DFT (r2SCAN) run on Na5FCl4 in I4/mmm finished: formation energy = -2.14 eV per atom
DFT (PBEsol) run on Ta3SiC in Cmcm finished: lowest optical phonon at the zone centre (negative if imaginary) = 97.58 cm⁻¹